DFT results

1. zinc-blende SiGe, P–H complex (P_Si–H_i), an ordered alloy, charge +1, spin 1/2, about C3v symmetry: r2SCAN on HSE06 geometries (remark: this charge is never the stable one) net spin on all the Ge atoms 0.46 electrons, net spin on all the H atoms 0.13 electrons, net spin on all the P atoms 0.20 electrons, net spin on all the Si atoms 0.21 electrons